Computed values

Q: What does DFT-PBEsol give for rock-salt ZnO [Fm-3m] (-0.8% biaxial strain in the (001) plane)?
A: The crystal density is 6.967 g/cm³, the mean distance to the closest neighbouring atom is 2.120 angstrom, the d_min(O–first shell) is 2.120 angstrom, the first-shell O bond distance (max.) is 2.158 angstrom and the strain component in the direction normal to (001) is 0.973 %.
Experimentally, unstrained ZnO (rock salt, Fm-3m) has a density of 6.91 g/cm³.